According to DFT (r2SCAN), the Co3BeSi2 (111) surface [Cmmm] has a surface energy γ of 2.3 J m-2.
At the DFT (r2SCAN) level, europium borate (EuBO3) [P2_1/c] shows an area-averaged γ of the equilibrium crystal shape (ECS) of 0.69 J m-2, a surface area fraction of the dominant form on the equilibrium crystal shape of 60 %, a flatness of the equilibrium crystal shape of 1.37, a degree of elongation of the equilibrium particle shape of 1.12, a sphericity Ψ of the equilibrium particle shape of 0.80 and a formation energy of a 5 nm nanoparticle of -2.909 eV atom⁻¹.
According to DFT (r2SCAN), Ni26Pt6Ge30BSb [Pm] has a computed electronic band gap of 0.0 eV.
According to r2SCAN+rVV10, the (112) surface of Zr2Bi [I4/mmm] has a workfunction of 3.9 eV.
According to HSEsol, K7Pb4CuI16 [Pm] has a density of 4.09 g/cm³ and a formation energy with respect to competing phases of 20 meV/atom.
At the DFT (r2SCAN) level, the Sc4Cu3Ag (211) surface [Im-3m] shows a surface energy γ of 1.5 J m-2.
According to DFT (r2SCAN), TaBe2 [Fd-3m] has a net spin moment of 0.0 Bohr magnetons per atom.
At the DFT (r2SCAN) level, the (10-14) surface of YCu8 [R-3m] shows a surface energy γ of 1.5 J m-2.